Simulation summary

Calculations on RbNaCdSnCl6 (R3) with PET-MAD-S 1.6 (machine-learned potential) yield a Voigt–Reuss–Hill shear modulus of 8.19 GPa, a Young's modulus (Voigt–Reuss–Hill average) of 22.33 GPa, a C11 of 40.61 GPa, a C12 of 22.18 GPa, a C13 of 23.32 GPa and a C33 of 30.22 GPa.
Calculations on ordered In0.25Ga0.75P0.5Sb0.5 (P-4m2) with PET-OMAD-S (machine-learned potential) yield a bulk modulus of 59 GPa.
With DFT-LDA, we obtain for ordered Mo0.5W0.5SeTe (P3m1) (remark: doubtful: it includes the strain energy of another functional's geometry) a heat of formation of -0.4 eV/atom.
Calculations on HgMg2Te3 (Cc) with DFT-LDA yield a hole conductivity effective mass (directional harmonic mean) of 0.261 m_e.
Calculations on ZnHg2MgCd2S6 (Cm) with GAM yield an effective mass of electrons of 0.15 m_e.
With EAM (force field), we obtain for PdPtTi2 (P4/mmm) a bulk modulus of 146 GPa.
Calculations on AgPdSc2 (Fm-3m) with r2SCAN+rVV10 yield an average DOS within approximately ±0.2 eV of the Fermi level of 0.702 states/eV per atom and a mean carrier speed at the Fermi energy of 5.393 10⁵ m/s.
Calculations on ordered VW0.5Mo0.5 (Fm-3m) with r²SCAN (remark: without LO-TO splitting) yield a highest optical phonon frequency at Γ of 292 cm⁻¹.
With HSE, we obtain for MgCd2Zn4O7 (Cm) (+1% biaxial strain in the (001) plane) a longest center-to-vertex distance in the O coordination polyhedron of 2.334 angstrom and a (001) out-of-plane strain of -1.061 %.
With r²SCAN, we obtain for ordered In0.5Ga0.5Sb (P2/m) a Ga-site bond length averaged over the 6 nearest neighbours of 2.909 angstrom.
With GGA-PBEsol, we obtain for AgZnBaGe2 (I-4m2) a heat of formation of -0.4 eV/atom.
Calculations on Ca4NPSe (Cmcm) with GGA-PBEsol yield a shear sound speed (polycrystalline) of 3.702 km/s and a Debye temperature (elastic) of 434.1 K.
Calculations on fluorite-type NiSi2 (+2% (001) biaxial strain) with HSE yield a lowest zone-center optical phonon frequency (negative if imaginary) of 301.8 cm⁻¹.
Calculations on Pb3CdSe2STe (Cm) with r²SCAN yield a heat of formation of -0.5 eV/atom.
With MS2, we obtain for InCa2KBr6 (R3) (remark: doubtful: it includes the strain energy of another functional's geometry) a heat of formation of -1.8 eV/atom.
Calculations on BiNbO5 (P4/n) with GGA-PBEsol (remark: doubtful: the cell is unstable against strain in DFT) yield a C11 of 38.74 GPa, a C12 of 63.79 GPa, a C13 of 46.06 GPa, a C33 of 157.3 GPa and a C44 of -11.67 GPa.